Computed values

| crystal | space group | method | theoretical E<sub>g</sub>^SOC [eV] |
|---|---|---|---|
| lanthanum copper tin germanide (La<sub>3</sub>Cu<sub>4</sub>Sn<sub>2</sub>Ge<sub>2</sub>) | No. 71 | r2SCAN meta-GGA | 0.00 |
| RbRhUSe3 | Cmcm | r²SCAN+rVV10 | 0.00 |
| HfSbTe | No. 71 | HSE06 hybrid DFT | 0.00 |
| intermetallic Mn<sub>3</sub>NiIr<sub>4</sub> | No. 47 | r2SCAN meta-GGA | 0.00 |